Simulation summary

Calculations on mobile holes (h⁺) in Sc2SeS2 (space group Immm) with HSE06 + SOC yield a Seebeck coefficient at 900 K (doping 1e+18 per cm³) of 677 μV/K, a Seebeck coefficient at 900 K (doping 1e+19 per cm³) of 480 μV/K, a Seebeck coefficient at 900 K (doping 1e+20 per cm³) of 294 μV/K and a Seebeck coefficient at 900 K (doping 1e+21 per cm³) of 140 μV/K. With r2SCAN + SOC, we obtain for electrons in Ba2ZnSbN (space group P21/m) (remark: The undoped crystal's own electrons and holes change the coefficient by 10 μV/K or more up to 10¹⁸ per cm³ at 600 K and up to 10¹⁹ at 900 K, and the second set's often at heavier doping and lower temperature too. Those values, of which some even have their sign reversed, hang on the gap, and on giving electrons and holes the same relaxation time. r2SCAN usually makes a gap too narrow. HSE06 gives these bands a gap of 0.96 eV) a Seebeck coefficient at 900 K (doping 1e+18 per cm³) of 144 μV/K, a Seebeck coefficient at 900 K (doping 1e+19 per cm³) of -254 μV/K, a Seebeck coefficient at 900 K (doping 1e+20 per cm³) of -306 μV/K and a Seebeck coefficient at 900 K (doping 1e+21 per cm³) of -126 μV/K. With r2SCAN + SOC, we obtain for holes in W2SeS3 (space group Pm) (remark: The undoped crystal's own electrons and holes change the coefficient by 10 μV/K or more up to 10¹⁸ per cm³ at 900 K, and the second set's often at heavier doping and lower temperature too. Those values hang on the gap, and on giving electrons and holes the same relaxation time. r2SCAN usually makes a gap too narrow. HSE06 gives these bands a gap of 1.39 eV) a Seebeck coefficient at 900 K (doping 1e+18 per cm³) of 544 μV/K, a Seebeck coefficient at 900 K (doping 1e+19 per cm³) of 401 μV/K, a Seebeck coefficient at 900 K (doping 1e+20 per cm³) of 214 μV/K and a Seebeck coefficient at 900 K (doping 1e+21 per cm³) of 91 μV/K. Calculations on mobile holes (h⁺) in Li5NBr2 (space group Immm) with HSE06 + SOC (remark: The holes are so heavy that they may hop rather than move in bands, which the calculation assumes) yield a Seebeck coefficient at 900 K (doping 1e+18 per cm³) of 902 μV/K, a Seebeck coefficient at 900 K (doping 1e+19 per cm³) of 704 μV/K, a Seebeck coefficient at 900 K (doping 1e+20 per cm³) of 505 μV/K and a Seebeck coefficient at 900 K (doping 1e+21 per cm³) of 307 μV/K. Calculations on conduction electrons in RhIn7GeO8 (space group F-43m) with r2SCAN + SOC yield a Seebeck coefficient at 900 K (doping 1e+18 per cm³) of -419 μV/K, a Seebeck coefficient at 900 K (doping 1e+19 per cm³) of -235 μV/K and a Seebeck coefficient at 900 K (doping 1e+20 per cm³) of -90 μV/K. Calculations on holes in Ca2(CO3)F2 (space group Pbcn) with r2SCAN + SOC (remark: The holes are so heavy that they may hop rather than move in bands, which the calculation assumes) yield a Seebeck coefficient at 900 K (doping 1e+18 per cm³) of 866 μV/K, a Seebeck coefficient at 900 K (doping 1e+19 per cm³) of 668 μV/K, a Seebeck coefficient at 900 K (doping 1e+20 per cm³) of 469 μV/K and a Seebeck coefficient at 900 K (doping 1e+21 per cm³) of 267 μV/K. Calculations on electrons in Ba2GeSe2S2 (space group P21/m) with r2SCAN + SOC yield a Seebeck coefficient at 900 K (doping 1e+18 per cm³) of -638 μV/K, a Seebeck coefficient at 900 K (doping 1e+19 per cm³) of -440 μV/K, a Seebeck coefficient at 900 K (doping 1e+20 per cm³) of -250 μV/K and a Seebeck coefficient at 900 K (doping 1e+21 per cm³) of -95 μV/K. With HSE06 + SOC, we obtain for electrons in NiAs-type MgSe (space group P63/mmc) a Seebeck coefficient at 900 K (doping 1e+18 per cm³) of -610 μV/K, a Seebeck coefficient at 900 K (doping 1e+19 per cm³) of -414 μV/K, a Seebeck coefficient at 900 K (doping 1e+20 per cm³) of -232 μV/K and a Seebeck coefficient at 900 K (doping 1e+21 per cm³) of -110 μV/K.